First-principles data

CaB2O4(I) by HSE06 hybrid DFT → calculated band gap 7.23 eV
Pd4PtIn2Al (Pbam), (010) surface by r²SCAN+rVV10 → surface energy 1.73 J/m²